First-principles data

When free holes in YWB4 (space group Pbam) is calculated with r2SCAN + spin-orbit coupling (remark: The undoped crystal's own electrons and holes change the coefficient by 10 μV/K or more up to 10¹⁸ per cm³ at 300 K, up to 10¹⁹ at 600 K and up to 10²⁰ at 900 K, and the second set's often at heavier doping and lower temperature too. Those values, of which some even have their sign reversed, hang on the gap, and on giving electrons and holes the same relaxation time. r2SCAN usually makes a gap too narrow. HSE06 gives these bands a gap of 0.44 eV), the absolute Seebeck coefficient S(T = 300 K) at doping level N = 1e+18 cm⁻³ is 485 μV/K, the absolute Seebeck coefficient S(T = 300 K) at doping level N = 1e+19 cm⁻³ is 322 μV/K, the absolute Seebeck coefficient S(T = 300 K) at doping level N = 1e+20 cm⁻³ is 146 μV/K and the absolute Seebeck coefficient S(T = 300 K) at doping level N = 1e+21 cm⁻³ is 41 μV/K.

When mobile electrons in CsGaS2-mC16 is calculated with r2SCAN + spin-orbit coupling, the absolute Seebeck coefficient S(T = 300 K) at doping level N = 1e+18 cm⁻³ is -616 μV/K, the absolute Seebeck coefficient S(T = 300 K) at doping level N = 1e+19 cm⁻³ is -419 μV/K, the absolute Seebeck coefficient S(T = 300 K) at doping level N = 1e+20 cm⁻³ is -228 μV/K and the absolute Seebeck coefficient S(T = 300 K) at doping level N = 1e+21 cm⁻³ is -70 μV/K.

When free holes in CaLaAgF6 (space group P3) is calculated with HSE06 + spin-orbit coupling (remark: The holes are so heavy that they may hop rather than move in bands, which the calculation assumes), the absolute Seebeck coefficient S(T = 300 K) at doping level N = 1e+18 cm⁻³ is 750 μV/K, the absolute Seebeck coefficient S(T = 300 K) at doping level N = 1e+19 cm⁻³ is 552 μV/K, the absolute Seebeck coefficient S(T = 300 K) at doping level N = 1e+20 cm⁻³ is 355 μV/K and the absolute Seebeck coefficient S(T = 300 K) at doping level N = 1e+21 cm⁻³ is 167 μV/K.

When electrons in SrCuScSeS2 (space group Cmcm) is calculated with r2SCAN + spin-orbit coupling (remark: The undoped crystal's own electrons and holes change the coefficient by 10 μV/K or more up to 10¹⁸ per cm³ at 900 K, and the second set's often at heavier doping and lower temperature too. Those values hang on the gap, and on giving electrons and holes the same relaxation time. r2SCAN usually makes a gap too narrow. HSE06 gives these bands a gap of 1.68 eV), the absolute Seebeck coefficient S(T = 300 K) at doping level N = 1e+18 cm⁻³ is -501 μV/K, the absolute Seebeck coefficient S(T = 300 K) at doping level N = 1e+19 cm⁻³ is -306 μV/K, the absolute Seebeck coefficient S(T = 300 K) at doping level N = 1e+20 cm⁻³ is -132 μV/K and the absolute Seebeck coefficient S(T = 300 K) at doping level N = 1e+21 cm⁻³ is -41 μV/K.

When free holes in tetragonal Y2Ge2O7 is calculated with HSE06 + spin-orbit coupling (remark: The holes are so heavy that they may hop rather than move in bands, which the calculation assumes), the absolute Seebeck coefficient S(T = 300 K) at doping level N = 1e+18 cm⁻³ is 765 μV/K, the absolute Seebeck coefficient S(T = 300 K) at doping level N = 1e+19 cm⁻³ is 567 μV/K, the absolute Seebeck coefficient S(T = 300 K) at doping level N = 1e+20 cm⁻³ is 370 μV/K and the absolute Seebeck coefficient S(T = 300 K) at doping level N = 1e+21 cm⁻³ is 183 μV/K.

When holes in Y(SeO4)F (space group C2/m) is calculated with r2SCAN + spin-orbit coupling (remark: The holes are so heavy that they may hop rather than move in bands, which the calculation assumes), the absolute Seebeck coefficient S(T = 300 K) at doping level N = 1e+18 cm⁻³ is 794 μV/K, the absolute Seebeck coefficient S(T = 300 K) at doping level N = 1e+19 cm⁻³ is 596 μV/K, the absolute Seebeck coefficient S(T = 300 K) at doping level N = 1e+20 cm⁻³ is 397 μV/K and the absolute Seebeck coefficient S(T = 300 K) at doping level N = 1e+21 cm⁻³ is 195 μV/K.

When electrons in Sr2Bi2O5 (space group P21/m) is calculated with r2SCAN + spin-orbit coupling, the absolute Seebeck coefficient S(T = 300 K) at doping level N = 1e+18 cm⁻³ is -594 μV/K, the absolute Seebeck coefficient S(T = 300 K) at doping level N = 1e+19 cm⁻³ is -397 μV/K, the absolute Seebeck coefficient S(T = 300 K) at doping level N = 1e+20 cm⁻³ is -210 μV/K and the absolute Seebeck coefficient S(T = 300 K) at doping level N = 1e+21 cm⁻³ is -56 μV/K.

When mobile electrons in CsAu3Se2 (space group P-3m1) is calculated with HSE06 + spin-orbit coupling, the absolute Seebeck coefficient S(T = 300 K) at doping level N = 1e+18 cm⁻³ is -508 μV/K, the absolute Seebeck coefficient S(T = 300 K) at doping level N = 1e+19 cm⁻³ is -313 μV/K, the absolute Seebeck coefficient S(T = 300 K) at doping level N = 1e+20 cm⁻³ is -139 μV/K and the absolute Seebeck coefficient S(T = 300 K) at doping level N = 1e+21 cm⁻³ is -49 μV/K.